Calculated properties

When Ni₂CaSrP₂ (#194) is calculated with r2SCAN meta-GGA, the line resistivity at 8 nm linewidth and 300 K (square cross-section, r2SCAN) is 19.3 μΩ cm.
We ran r²SCAN+rVV10 on Pb₆PdRb₂ (#189) and found that its density ρ is 7.83 g/cm³, its crystal binding energy relative to isolated atoms is 2.94 eV atom⁻¹ and its electronic DOS g(EF) is 0.537 per eV per atom.
When PbCsSF (#31) is calculated with r2SCAN meta-GGA, the density ρ is 5.88 g/cm³, the decomposition energy (negative if stable) is 30 meV atom⁻¹ and the crystal binding energy relative to isolated atoms is 3.56 eV atom⁻¹.
We ran r²SCAN+rVV10 on Pb₂GeCl₆ (#19) and found that its ΔEf is -1.26 eV atom⁻¹.
When Al₂ZnFe₃ (#12) is calculated with r2SCAN meta-GGA, the density ρ is 6.23 g/cm³, the decomposition energy (negative if stable) is 12 meV atom⁻¹, the crystal binding energy relative to isolated atoms is 3.96 eV atom⁻¹ and the electronic DOS g(EF) is 0.40 per eV per atom.
We ran r2SCAN meta-GGA on MgZnNBr (Pmma) and found that its volume per atom is 18.8 Å3/atom.
We ran r2SCAN meta-GGA on Ti₇Hf₃Sc₂N₁₂ (#164) and found that its ΔEf is -1.95 eV atom⁻¹.
We ran HSE06+D3 on InLiSe (#62) and found that its net spin moment is 0.00 μB per atom.
When In₂Hg₂PdCa (#51) is calculated with PBEsol, quasi-harmonic to first order, the PBEsol coefficient of linear thermal expansion (CLTE) at room temperature, averaged over the three axes is 22.6 10⁻⁶/K, the Grüneisen γ (PBEsol, 300 K) is 2.21 and the isochoric thermal pressure coefficient at room temperature calculated with the PBEsol functional is 4.03 MPa/K.
When Sr2Cu3O5 (Immm) is calculated with r²SCAN, for the best-conducting or the mean polarisation, the interband onset energy (interband ε₂ = 1, best-conducting or average polarisation) is 0.57 eV and the energy of the first plasmon for the polarisation of highest conductivity or averaged over polarisations is 2.82 eV.
When Mg(SCN)2 (Pm) is calculated with r2SCAN meta-GGA, the density ρ is 1.92 g/cm³, the decomposition energy (negative if stable) is 268 meV atom⁻¹ and the crystal binding energy relative to isolated atoms is 4.85 eV atom⁻¹.
When NaRb₂SbCl₆ (#87) is calculated with r²SCAN+rVV10, the ΔEf is -1.82 eV atom⁻¹.